DFT results

InGaZnO₄ in a low-density amorphous state at 4.75 g/cm³, Ga atom (bonded to 4 O; 3.70 Å from the defect) at an O vacancy holding two H (charge +2; as one H on metal and a hydroxyl; the missing O was bonded to 1 In, 1 Ga and 1 Zn; nearest metals Ga at 1.8 Å, In at 2.1 Å, Zn at 2.6 Å, Ga at 3.1 Å and Zn at 3.8 Å) by LAK on r2SCAN geometries (remark: such values missed their lab check; a learned potential made the glass) → ⁷¹Ga quadrupolar coupling constant C_Q 21.4 MHz